Calculated properties

r2SCAN meta-GGA predicts that Ba2La2NiAs4 (P63/mmc) has a mass density of 5.72 g/cc, a formation energy with respect to competing phases of 125 meV per atom, a cohesive energy of 4.40 eV per atom and a total DOS at the Fermi energy of 0.72 per eV per atom.
r2SCAN meta-GGA predicts that Sc2TaWFe8 (P3m1) has an E_f of 0.0 eV per atom.
r2SCAN meta-GGA gives Mn3Co4Pt (P-6m2) (non-spin-polarized) an average volume per atom of 11 Å³/atom.
r²SCAN+U predicts that Mn2Fe3F13(001) surface (Cmmm) (remark: may be polar) has a surface energy σ of 0.8 J m-2.
r²SCAN+rVV10 predicts that the (001) surface of Y2Rh2IrAuHg2 (Pmmm) has a vacuum work function of 4.6 eV.
r2SCAN meta-GGA gives Fe3GaAl (R-3m) a max. atomic moment of 2.38 μB, a μ_0M_s of 1.10 T, an absolute spin polarisation at the Fermi level of 22 % and an energy by which FM order is favored over the best competing order of 8 meV per magnetic atom.
r2SCAN meta-GGA gives Li2BiIO5 (P4mm) an E_f of -1.1 eV per atom.
r2SCAN meta-GGA gives GaRuNbO6 (P2/c) a magnetization M of 0.0 μB/atom.
r²SCAN+U predicts that SrY2NiO5 (P212121) has a max. atomic moment of 1.61 μB, a μ_0M_s of 0.00 T and an energy by which FM order is favored over the best competing order of -3 meV per magnetic atom.
r2SCAN meta-GGA predicts that TiTaN3 (C2/m) has an E_f of -1.4 eV per atom.
r²SCAN+rVV10 gives Nb3P4 (P21/c) an E_f of -0.9 eV per atom.
r²SCAN+U gives Cs2MnF5 (P4/mmm) a bulk modulus of 23 GPa.